Q: What does DD-PBE0 on HSE06 geometries give for a Rh_Ga center in gallium nitride GaN (charge +1, spin 1/2, about C1 symmetry, nucleus: Rh with 4 N at 1.95 to 2.00 Å, part of the defect and with the most spin)?
A: The spin density integrated over the atom's Voronoi cell is 0.559 electrons.

Q: What does r2SCAN on HSE06 geometries give for Zn_Si-Ni_i in Si (charge 0, spin 1, about C3v symmetry, nucleus: Si with 4 Si at 2.34 to 2.37 Å and 1 Ni at 2.59 Å, 2.59 Å from the atom with the most spin, mean of 3 alike) (remark: the ground state is unsure)?
A: The spin density integrated over the atom's Voronoi cell is 0.000 electrons.

Task: estimate the r2SCAN on HSE06 geometries result for a Mo_Ti center in rutile (TiO2) (charge 0, spin 1, about C2h symmetry, nucleus: Ti with 6 O at 1.93 to 1.98 Å, 3.58 Å from the atom with the most spin, mean of 2 alike).
Answer: spin density integrated over the atom's Voronoi cell 0.037 electrons

Q: What does hybrid DFT (HSE06) give for a Na_Ga center in gallium arsenide GaAs (charge -1, spin 1/2, about C3v symmetry, nucleus: As with 3 Ga at 2.44 Å and 1 Na at 2.68 Å, with the most spin)?
A: The spin density integrated over the atom's Voronoi cell is 0.556 electrons, the site-projected net spin of s character (PAW sphere) is 0.009 electrons and the N_p↑ − N_p↓ in the atom's PAW sphere is 0.297 electrons.

Q: What does DD-PBE0 on HSE06 geometries give for Hf_Al-Li_Al in aluminum nitride AlN (charge 0, spin 1/2, about C1 symmetry, nucleus: Hf with 5 N at 1.97 to 2.81 Å, part of the defect, 4.45 Å from the atom with the most spin)?
A: The spin density integrated over the atom's Voronoi cell is 0.001 electrons.

Task: estimate the hybrid DFT (HSE06) result for Nb_Zr-F_i in monoclinic ZrO2 [P2_1/c] (charge -1, spin 1/2, about C1 symmetry, nucleus: Zr with 7 O at 2.04 to 2.30 Å, 3.8 Å from the atom with the most spin).
Answer: spin density integrated over the atom's Voronoi cell 0.007 electrons, site-projected net spin of s character (PAW sphere) 0.002 electrons and N_d↑ − N_d↓ in the atom's PAW sphere 0.005 electrons

Task: estimate the PBEsol on HSE06 geometries result for Ge_La-Y_La in hexagonal La2O3 (charge 0, spin 1/2, about Cs symmetry, nucleus: Y with 7 O at 2.24 to 2.55 Å, part of the defect, 3.41 Å from the atom with the most spin) (remark: this charge is never the stable one).
Answer: spin density integrated over the atom's Voronoi cell 0.005 electrons

Task: estimate the hybrid DFT (HSE06) result for an Ir_Si center in beta-Si3N4 (charge -1, spin 1, about Cs symmetry, nucleus: Si with 4 N at 1.66 to 1.75 Å, 3.06 Å from the atom with the most spin, mean of 2 alike) (remark: the ground state is unsure).
Answer: spin density integrated over the atom's Voronoi cell 0.017 electrons, site-projected net spin of s character (PAW sphere) 0.003 electrons, N_p↑ − N_p↓ in the atom's PAW sphere 0.004 electrons and N_d↑ − N_d↓ in the atom's PAW sphere 0.006 electrons

Q: What does DD-PBE0 on HSE06 geometries give for Cl_C-Ti_Si in 4H-SiC [P6_3mc] (4H polytype, charge -1, spin 1, on the quasi-cubic site of C and the quasi-cubic site of Si, about Cs symmetry, nucleus: Si with 4 C at 1.82 to 1.94 Å, 2.69 Å from the atom with the most spin, mean of 2 alike)?
A: The spin density integrated over the atom's Voronoi cell is 0.044 electrons.

Q: What does hybrid DFT (HSE06) give for F on O's site next to W on Hf's site in HfZrO4 [Pc] (polar orthorhombic phase, Hf and Zr in alternate (001) planes, charge +1, spin 1, on the O site with 2 Hf and 1 Zr at a mean 2.11 Å, about C1 symmetry, nucleus: Hf with 7 O at 2.03 to 2.24 Å, 3.42 Å from the atom with the most spin)?
A: The spin density integrated over the atom's Voronoi cell is 0.004 electrons and the N_d↑ − N_d↓ in the atom's PAW sphere is 0.003 electrons.

Q: What does r2SCAN on HSE06 geometries give for Y_Hf-H_i in hafnium oxide HfO2 [Pca2_1] (charge +1, spin 1/2, about C1 symmetry, nucleus: Hf with 7 O at 2.05 to 2.22 Å, 2.15 Å from the atom with the most spin) (remark: the electron may be partly the host's own)?
A: The spin density integrated over the atom's Voronoi cell is -0.016 electrons.

Task: estimate the r2SCAN on HSE06 geometries result for N_C-S_C in diamond (C) (charge +2, spin 1/2, about C3v symmetry, nucleus: C with 4 C at 1.52 to 1.55 Å, 2.3 Å from the atom with the most spin, mean of 3 alike).
Answer: spin density integrated over the atom's Voronoi cell 0.010 electrons

Task: estimate the DD-PBE0 on HSE06 geometries result for C on Ge's site next to S on Ge's site in diamond-cubic Ge [Fd-3m] (at the measured lattice, charge +1, spin 1/2, about C3v symmetry, nucleus: Ge with 4 Ge at 2.44 to 2.46 Å, 3.52 Å from the atom with the most spin, mean of 3 alike).
Answer: spin density integrated over the atom's Voronoi cell 0.036 electrons

Task: estimate the hybrid DFT (HSE06) result for F on O's site next to N on O's site in HfSiO4 [I41/amd] (charge -1, spin 1/2, about Cs symmetry, nucleus: Si with 4 O at 1.64 to 1.68 Å and 1 Si at 2.64 Å, 2.64 Å from the atom with the most spin) (remark: this charge is never the stable one).
Answer: spin density integrated over the atom's Voronoi cell 0.138 electrons, site-projected net spin of s character (PAW sphere) 0.005 electrons, N_p↑ − N_p↓ in the atom's PAW sphere 0.024 electrons and N_d↑ − N_d↓ in the atom's PAW sphere 0.022 electrons

Task: estimate the r2SCAN on HSE06 geometries result for an Al_Si center in zircon-type ZrSiO4 (charge 0, spin 1/2, about Cs symmetry, nucleus: Si with 4 O at 1.62 to 1.63 Å, 3.55 Å from the atom with the most spin, mean of 2 alike) (remark: a lower, rearranged state exists).
Answer: spin density integrated over the atom's Voronoi cell -0.001 electrons

Q: What does hybrid DFT (HSE06) give for Au on Si's site in zinc-blende SiGe [F-43m] (an ordered alloy, charge 0, spin 1/2, about Cs symmetry, nucleus: Ge with 3 Si at 2.35 to 2.43 Å and 1 Au at 2.47 Å, 3.9 Å from the atom with the most spin) (remark: not the lowest state that a search found; the ground state is unsure; sensitive to the k-mesh)?
A: The spin density integrated over the atom's Voronoi cell is -0.076 electrons, the site-projected net spin of s character (PAW sphere) is -0.008 electrons, the N_p↑ − N_p↓ in the atom's PAW sphere is -0.047 electrons and the N_d↑ − N_d↓ in the atom's PAW sphere is 0.004 electrons.

Task: estimate the r2SCAN on HSE06 geometries result for C_O-Zn_Ga in monoclinic Ga2O3 (charge 0, spin 1/2, on the Ga site with 4 O at a mean 1.84 Å and the O site with 3 Ga at a mean 1.87 Å, about C1 symmetry, nucleus: C with 1 O at 1.46 Å, 2 Ga at 1.99 to 2.00 Å and 1 Zn at 2.15 Å, part of the defect and with the most spin).
Answer: spin density integrated over the atom's Voronoi cell 0.637 electrons

Q: What does DD-PBE0 on HSE06 geometries give for an Au_Ga center in gallium phosphide GaP (charge +1, spin 3/2, about Td symmetry, nucleus: Ga with 4 P at 2.35 to 2.37 Å, 3.85 Å from the atom with the most spin, mean of 12 alike) (remark: the ground state is unsure)?
A: The spin density integrated over the atom's Voronoi cell is 0.016 electrons.

Q: What does DD-PBE0 on HSE06 geometries give for Ca_Al-Zr_Al in sapphire (Al2O3) (charge +1, spin 1/2, about C1 symmetry, nucleus: Al with 6 O at 1.85 to 1.98 Å, 1.87 Å from the atom with the most spin)?
A: The spin density integrated over the atom's Voronoi cell is -0.005 electrons.

Q: What does hybrid DFT (HSE06) give for Mn on In's site in zinc-blende InP [F-43m] (charge -1, spin 5/2, about Td symmetry, nucleus: Mn with 4 P at 2.48 Å, part of the defect and with the most spin)?
A: The spin density integrated over the atom's Voronoi cell is 4.696 electrons, the site-projected net spin of s character (PAW sphere) is 0.037 electrons, the N_p↑ − N_p↓ in the atom's PAW sphere is 0.058 electrons and the N_d↑ − N_d↓ in the atom's PAW sphere is 4.305 electrons.

Q: What does r2SCAN on HSE06 geometries give for Y on Ge's site in α-quartz GeO2 [P3121] (charge 0, spin 1/2, about C1 symmetry, nucleus: Ge with 4 O at 1.74 Å, 3.69 Å from the atom with the most spin) (remark: a lower, rearranged state exists)?
A: The spin density integrated over the atom's Voronoi cell is 0.000 electrons.